DFT results

crystal, symmetry, functional, lowest optical phonon at the zone centre (negative if imaginary) [cm⁻¹]
Pt₂NiPdO₈ (platinum nickel palladium oxide), P1̄, rVV10, 120.8